Calculated properties

Formula & Symmetry & Theory & Result \\
\hline
LaPd$_{5}$P$_{2}$ & Immm & DFT (r2SCAN) & mean Bader effective charge Q$_{B}$ of La 1.69 e; mean Bader effective charge Q$_{B}$ of Pd -0.23 e; mean Bader effective charge Q$_{B}$ of P -0.28 e \\
C$_{12}$H$_{10}$Br$_{2}$CdN$_{4}$S$_{4}$ & P2$_{1}$2$_{1}$2 & r²SCAN+rVV10 & shortest H–Br bond length 2.59 angstrom \\
MgInMoO4 & Imma & r²SCAN+U & K$_{0}$ 152 GPa \\
Sc$_{3}$P$_{2}$S & Immm & DFT (r2SCAN) & volume-normalised absorption cross-section of a small spherical particle in water over 400–700 nm 12 μm²/μm³; volume-normalised absorption cross-section of a small spherical particle in water over 700–1350 nm 15 μm²/μm³ \\